crystal	space group	case	method	calculated energy band gap [eV]
Zr$_{2}$N$_{2}$O	I4/mmm	-	AM05	1.51
Zr$_{2}$ZnIn intermetallic	I4/mmm	(100) surface plane, 8.7 Å thick	HSE06	0.00
TlCNS	Pbcm	(010) surface plane, 16.7 Å thick	HSE06	2.85
ZrAuGa intermetallic	Pnma	(110) surface plane, 5.2 Å thick	r²SCAN	0.00